Within HSE06, a slab cut parallel to the (110) plane of Y-Au-Zn compound Y3Au2Zn (about 13 Å thick, with Ag for the outermost Au) is found to have a calculated band gap E_g of 0.00 eV. Within r²SCAN, the Pb_{Ag} defect in tetragonal Sc-Ag compound ScAg4 (I4/m) (25% Pb) (remark: doubtful: the average over energy may be far from the value at the Fermi level itself, and can even change the other way) is found to have an electronic DOS in a window of about ±0.4 eV centered on the Fermi energy of 0.408 states/eV per atom. The (11-20) surface of VZrCN (R-3m) (7.7 Å film) was studied in HSE06, where its electronic DOS in a window of about ±0.2 eV centered on the Fermi energy equals 0.272 states/eV per atom. Within MACE-MPA-0 (machine-learned potential), the Sc_{Hf}^{0} defect in cubic ScHf6N8 (scandium hafnium nitride) (Fm-3m) (30-atom cell, from the pure elements) is found to have a formation energy of -0.16 eV. Within TM, the Ca_{Mg}^{0} defect in isokite (CaMgPO4F) (32-atom cell) is found to have a calculated largest energy gap near the Fermi level of 5.863 eV and a calculated occupied-unoccupied gap of 5.863 eV. Within PBEsol, the Be_{Si} defect in zinc-blende Si0.5Ge0.5 (1 in 16) is found to have a substitutional energy of 1.17 eV. Cs2AgIrCl6 (Fm-3m) was studied in HSE06, where its a equals 10.31 Å, its D_calc equals 4.723 g/cm³, its average nearest-neighbor distance equals 2.667 Å and its shortest interatomic distance d_min equals 2.369 Å. The Ag_{Ni} defect (next to 3 Al and 9 Ni) in rhombohedral Ni-Cu-Al compound Ni2CuAl (R-3m) (6.25% Ag) was studied in PBEsol, where its electronic DOS in a window of about ±0.4 eV centered on the Fermi energy equals 1.022 states/eV per atom, its M_tot per cell equals 0.000 Bohr magnetons and its highest spin moment of any atom equals 0.000 Bohr magnetons. orthorhombic Ca-Pt-Zn compound CaPtZn3 (Cmcm) was studied in PET-OMAD-S (machine-learned potential), where its Hill-averaged shear modulus G_H equals 20.16 GPa, its Young's modulus (Voigt–Reuss–Hill average) equals 55.75 GPa, its ν_H equals 0.383, its polycrystalline longitudinal sound velocity equals 3.667 km/s, its polycrystalline transverse sound velocity equals 1.599 km/s and its Debye temperature from elastic constants equals 204.5 K. Within TM, the (100) surface of NiAgCu2 (I4/mmm) (7.5 Å film) (remark: doubtful: it includes the strain energy of another functional's geometry) is found to have a surface energy σ of 1.95 J/m^2. The (001) surface plane of monoclinic Na2Li2HfO4 (sodium lithium hafnium oxide) (C2/m) (18.4 Å film) was studied in SevenNet-l3i5+D3(BJ) (machine-learned potential), where its surface energy σ equals 0.78 J/m^2. Within LDA, a neutral S-on-Ge antisite in GeSH2 (Cm) (36-atom cell, from the pure elements) (remark: doubtful: it includes the strain energy of another functional's geometry) is found to have a formation energy of 2.11 eV.